First-principles data

Formula & Space group & System & Theory & Result \\
\hline
AgS2 & Pnnm & - & r²SCAN & least plasma energy over polarisations 4.44 eV; share of sunlight that a flat surface absorbs 46 %; transmittance of daylight through a film 200 nm thick 7 % \\
CsI3Rb & Cm & - & r²SCAN+rVV10 & least plasma energy over polarisations 0.01 eV; share of sunlight that a flat surface absorbs 66 %; plasmonic quality −ε1/ε2 at 633 nm 0.00; reflectance at 633 nm 36 % \\
GaMgZn & P63mc & wavelength: 300, thickness: 10 & GGA-PBEsol & least plasma energy over polarisations 6.99 eV; ratio of the second-greatest to the greatest of the three principal plasma energies 0.71; reflectance at 300 nm 82 %; plasmonic quality −ε1/ε2 at 300 nm 2.64; lightness L* 90; redness a* 1 \\
S6YZr3 & C2/m & - & r²SCAN & least plasma energy over polarisations 2.39 eV; share of sunlight that a flat surface absorbs 60 %; transmittance of daylight through a film 200 nm thick 12 % \\